Computed values

1. orthorhombic GeIrTe (Pbca, #61): r²SCAN density 10.88 g/cm³, cohesive energy 4.66 eV/atom
2. ZnAlAsS (R3m): r²SCAN density 3.83 g/cm³, cohesive energy 3.32 eV/atom, states at Fermi level 0.062 per eV per atom
3. orthorhombic Y2IrGe (Amm2, #38): r²SCAN density 8.26 g/cm³, energy above competing phases 24 meV/atom, cohesive energy 5.75 eV/atom, states at Fermi level 0.54 per eV per atom
4. orthorhombic AgTa3O8 (Ibam, #72): r²SCAN density 9.70 g/cm³, energy above competing phases 9 meV/atom, cohesive energy 6.82 eV/atom
5. monoclinic NaGaP (C2/m, #12): r²SCAN density 3.21 g/cm³, energy above competing phases -11 meV/atom, cohesive energy 2.94 eV/atom
6. Ba3SeO6 (C2/m): r2SCAN+rVV10 density 6.23 g/cm³, energy above competing phases -18 meV/atom, cohesive energy 4.96 eV/atom
7. tetragonal lithium beryllium silicate (I-4, #82): r²SCAN density 2.71 g/cm³, energy above competing phases 18 meV/atom, cohesive energy 5.67 eV/atom [measured: Li2BeSiO4 (liberite, Pc): density = 2.69 g/cm³ (from X-ray cell)]
8. monoclinic palladium sulfate (C2/c, #15): r²SCAN density 3.94 g/cm³, energy above competing phases 9 meV/atom, cohesive energy 4.13 eV/atom
9. orthorhombic Ba2Sn (Pnma, #62): r²SCAN density 4.90 g/cm³, energy above competing phases -64 meV/atom, cohesive energy 3.21 eV/atom
10. orthorhombic Cs5GeAs3 (Pnma, #62): r²SCAN density 4.43 g/cm³, energy above competing phases -51 meV/atom, cohesive energy 2.33 eV/atom
11. Ca3Ni2Ge3 (Cmcm): r²SCAN density 4.78 g/cm³, energy above competing phases 35 meV/atom, cohesive energy 3.99 eV/atom, states at Fermi level 0.63 per eV per atom
12. cubic Co2AuTe4 (Fd-3m, #227): r2SCAN+rVV10 density 8.56 g/cm³, energy above competing phases 13 meV/atom, cohesive energy 3.55 eV/atom, states at Fermi level 0.31 per eV per atom
13. tetragonal Pd5HgSe (P4/mmm, #123): r²SCAN density 11.61 g/cm³, energy above competing phases -18 meV/atom, cohesive energy 3.58 eV/atom, states at Fermi level 0.33 per eV per atom
14. La2N (R-3m): r2SCAN+D4 density 6.15 g/cm³, energy above competing phases 32 meV/atom, states at Fermi level 0.31 per eV per atom
15. Ta8Ru (R-3): r2SCAN+rVV10 density 16.52 g/cm³, energy above competing phases 17 meV/atom, cohesive energy 8.30 eV/atom, states at Fermi level 0.95 per eV per atom
16. triclinic NaGdCl4 (P-1, #2): r²SCAN density 3.47 g/cm³, energy above competing phases -3 meV/atom, cohesive energy 4.15 eV/atom
17. Sr5In3 (I4/mcm): r²SCAN density 4.09 g/cm³, energy above competing phases 10 meV/atom, cohesive energy 2.48 eV/atom, states at Fermi level 0.72 per eV per atom
18. tetragonal Li2HgSiO4 (I-42m, #121): r2SCAN+rVV10 density 5.84 g/cm³, energy above competing phases 20 meV/atom, cohesive energy 4.69 eV/atom
19. tetragonal Sc2VPd9 (P4/mmm, #123): r²SCAN density 9.95 g/cm³, energy above competing phases -2 meV/atom, cohesive energy 4.81 eV/atom, states at Fermi level 0.43 per eV per atom
20. triclinic Ag24MnP24S23 (P1, #1): r²SCAN density 4.58 g/cm³, energy above competing phases 79 meV/atom, cohesive energy 3.21 eV/atom
21. CaSnSe2 (R-3m): r²SCAN density 4.85 g/cm³, energy above competing phases 70 meV/atom, cohesive energy 3.92 eV/atom
22. hexagonal WSi2 (P6222): r²SCAN density 9.96 g/cm³, energy above competing phases 72 meV/atom, cohesive energy 6.01 eV/atom [measured: density = 10.12 g/cm³ (CrSi2 type (C40), X-ray density)]
23. tetragonal ZrCu2Al5 (I4/mmm, #139): r²SCAN density 4.88 g/cm³, energy above competing phases 19 meV/atom, cohesive energy 4.30 eV/atom, states at Fermi level 0.24 per eV per atom
24. monoclinic AgHg2InSe4 (Cm, #8): r²SCAN density 6.78 g/cm³, energy above competing phases 21 meV/atom, cohesive energy 2.42 eV/atom, states at Fermi level 0.01 per eV per atom